First-principles data

| compound | symmetry | case | theory | E_strained − E_unstrained [meV per atom] | average in-plane stress (σxx + σyy)/2 (tensile > 0) [GPa] |
|---|---|---|---|---|---|
| MgCdZn2Se4 | Pm | -0.8% biaxial strain in the (001) plane | PET-MAD-S 1.6+D3(BJ) (machine-learned potential) | 0.967 | -0.765 |